Calculated properties

The reaction SiH2I2(g) → SiH2I* + I* (dissociative adsorption; the two halves go to neighbouring atoms of two dimers in one row) at whichever two nearby dimer atoms give the lowest path (bare Si and bare Si) on bare Si(001)-2×1 surface (2.36 nm² cell) was studied in rev-vdW-DF2//r²SCAN+rVV10 (remark: not checked against measurements), where its adsorption energy before reaction, E(adsorbed) − E(separated) equals -0.77 eV and its energy of reaction from isolated reactants to product, at the best site identified equals -2.80 eV.

The reaction HfCl4 → HfCl3* + Cl* (dissociative adsorption) on clean InAs(110) (1.57 nm² cell) was studied in RPBE//r²SCAN+rVV10 (remark: not checked against measurements), where its adsorption energy before reaction, E(adsorbed) − E(separated) equals 0.13 eV and its reaction energy with the separated reactants as the zero of energy, to the product equals 0.50 eV.

Within HSE06-D3(BJ)//r²SCAN+rVV10 with a ωB97M-V cluster correction, the etch step (*O)2SiF2 + CH2F2(g) → (*O)SiF3 + *OCH2F (CH2F2 breaking the Si-O back bond; once the site has reacted with 1 HF) on α-cristobalite SiO2(101) with 4.9 single silanols per nm² (1.63 nm² cell) (remark: not checked against measurements) is found to have an E_ads = E(surface + reactant) − E(surface) − E(reactant) of -0.32 eV and a product energy minus the sum of the isolated reactant energies of -0.06 eV.

Within HSE06-D3(BJ)//r²SCAN+rVV10, the reaction AsH3(g) + H* → AsH2* + H2(g) (exchange with a surface group; the two bonds swap partners) at a surface Ge atom next to Ge on H-covered Si(001)-2×1 (2.36 nm² cell) (remark: not checked against measurements) is found to have an adsorption energy before reaction, E(adsorbed) − E(separated) of -0.30 eV, an energy of reaction between isolated reactants and isolated products of -0.60 eV, an energy of the adsorbed products relative to the separated reactants, before desorption of -0.65 eV and a desorption energy E_des (gaseous product) of 0.05 eV.

The etch step Br2(g) → Br (on 1 Al) + Br (on 1 O) (Br2 breaking its Br-Br bond) on pristine (0001) facet of α-Al2O3 (1.37 nm² cell) was studied in r²SCAN+rVV10 (remark: not checked against measurements), where its E_ads = E(surface + reactant) − E(surface) − E(reactant) equals -0.78 eV and its product energy minus the sum of the isolated reactant energies equals -0.62 eV.

The reaction PH3(g) → PH2* + H* (dissociative adsorption; PH2 goes to the Si atom and H to the C atom) at the two atoms of one dimer (bare Si and bare C) on bare Si(001)-2×1 surface (2.36 nm² cell) was studied in HSE06-D3(BJ)//r²SCAN+rVV10 (remark: not checked against measurements; the adsorbed state is at another site), where its adsorption energy before reaction, E(adsorbed) − E(separated) equals -1.41 eV.

The reaction N-Si(SiCl3)Cl2* + H → N-Si(SiCl3)Cl* + HCl (ligand's removal by a hydrogen atom; following N-H* + Si2Cl6 → N-Si(SiCl3)Cl2* + HCl; the grafted Si is bonded to one NH of the surface; SiCl3 = trichlorosilyl) on β-Si3N4(0001) surface with 6.0 NH2/nm² and 6.0 NH/nm² (1.50 nm² cell) was studied in r²SCAN+rVV10 (remark: not checked against measurements), where its adsorption energy before reaction, E(adsorbed) − E(separated) equals -0.11 eV, its energy of reaction between isolated reactants and isolated products equals 0.10 eV, its energy of the adsorbed products relative to the separated reactants, before desorption equals -0.06 eV and its desorption energy E_des (gaseous product) equals 0.15 eV.

The reaction SiCl4(g) + H* → SiCl3* + HCl(g) (exchange with a surface group; the two bonds swap partners) at a surface Ge atom on Ge(110) surface with H termination (1.36 nm² cell) was studied in RPBE//r²SCAN+rVV10 (remark: not checked against measurements), where its adsorption energy before reaction, E(adsorbed) − E(separated) equals 0.15 eV and its energy of reaction between isolated reactants and isolated products equals 0.94 eV.